Calculated properties

When a (001)-oriented Rh2W surface in Cmcm, orthorhombic is calculated with learned potential, on a structure that it relaxed and DFT didn't, the adsorption energy of atomic nitrogen with the structure optimized and evaluated by a machine-learning potential is -1.02 eV, the adsorption energy of atomic oxygen with the structure optimized and evaluated by a machine-learning potential is -0.78 eV and the MLIP adsorption energy difference (N minus O) at MLIP-optimized geometries is -0.24 eV.

We ran learned potential, on a structure that it relaxed and DFT didn't on a (10-11)-oriented AgRh6Ge3Sb surface in P-6m2, hexagonal and found that its adsorption energy of atomic nitrogen with the structure optimized and evaluated by a machine-learning potential is -0.37 eV, its adsorption energy of atomic oxygen with the structure optimized and evaluated by a machine-learning potential is 0.48 eV and its MLIP adsorption energy difference (N minus O) at MLIP-optimized geometries is -0.85 eV.